First-principles data

HSE06 on r²SCAN geometries run on low-density amorphous InGaZnO4 (4.75 g/cm³), Ga atom (bonded to 4 O at 1.78 to 1.92 Å), sample 5, generated by quenching, no defect introduced (remark: such values missed their lab check; a learned potential made the glass) finished: ⁷¹Ga C_Q = -22.5 MHz